Calculated properties

Formula  Symmetry  Case  Functional  Remark  ε(0)
ordered Mg0.5Zn0.5O  P3m1  +2.4% biaxial strain in the (0001) plane  DFT-PBE  -  8
ordered Ta0.5Nb0.5N  Imm2  -  DFT-PBEsol  doubtful  25